DFT results

We ran DFT-LDA on TmCd in Pm-3m (using the TmZn cell parameters) and found that its net magnetization is 0.61 μB per atom.
When PdAg3 in I4/mmm (+3% uniaxial strain along [001]) is calculated with GGA-PBE, the D(E) averaged from about 0.2 eV below to about 0.2 eV above EF is 0.299 states/eV per atom, the mean magnitude of the group velocity on the Fermi surface is 9.797 10⁵ m/s, the energy relative to the unstrained structure is 2.487 meV/atom and the axial stress under uniaxial loading (tensile positive) is 1.595 GPa.
When ordered ScIn₀.₅Ga₀.₅S₃ in R3 is calculated with HSEsol, the calculated smallest direct gap is 2.018 eV.
When ordered Ge₀.₉Si₀.₁ in I-4m2 (under +1.2% shear between [001] and [100]) is calculated with Tersoff (force field), the energy relative to the unstrained structure is 0.676 meV/atom and the shear component of the stress tensor is 0.808 GPa.
We ran BLYP on TiRu₂Al in Fm-3m (using the TiNi₂Al cell parameters) and found that its D(E) averaged from about 0.2 eV below to about 0.2 eV above EF is 0.830 states/eV per atom and its mean magnitude of the group velocity on the Fermi surface is 3.572 10⁵ m/s.
When Cd₄HfSnO₈ in P2/m is calculated with SevenNet-l3i5 (machine-learned potential), the E_f is -1.70 eV/atom.
When Mn₂Co₃Ni₃ in P-4m2 (under uniaxial strain of +2% in the [001] direction, other dimensions fixed) is calculated with GGA-PBEsol, the D(E) averaged from about 0.2 eV below to about 0.2 eV above EF is 1.481 states/eV per atom, the spin polarization around the Fermi energy is 11.48 % and the largest local magnetic moment (spin contribution) is 2.788 μ_B.
We ran PBE+D3(BJ) on a sheet of Sb2Te3 (+1% biaxial strain in its plane) and found that its energy relative to the unstrained structure is 1.440 meV/atom and its mean normal membrane stress (tension positive) is 0.760 N/m.
We ran GGA-PBEsol on Pb₃SeTe₂ in P-6m2 (using the Ca₃SeTe₂ cell parameters) and found that its single-crystal elastic constant C33 is 106.1 GPa and its single-crystal elastic constant C44 is 45.61 GPa.
When Mg₆Zn₂CN in P4/mmm ((100)-plane biaxial strain: +0.8%) is calculated with PET-OMat-S (machine-learned potential), the average volume per atom is 16.6 Å3/atom.
When ordered W₀.₅Mo₀.₅GeSi in Amm2 is calculated with GGA-PBE, the a is 9.289 Å, the b-axis length is 4.644 Å, the lattice parameter c is 8.077 Å, the mass density is 9.174 g/cm^3 and the average distance from each atom to its closest neighbor is 2.637 Å.
We ran PET-OMat-S (machine-learned potential) on Al3PAs2 in P3m1 and found that its modulus of rigidity (Hill average) is 41.61 GPa, its Young's modulus E in the Hill approximation is 104.6 GPa, its single-crystal elastic constant C11 is 134.5 GPa, its single-crystal elastic constant C12 is 44.17 GPa, its single-crystal elastic constant C13 is 35.92 GPa and its single-crystal elastic constant C33 is 144.5 GPa.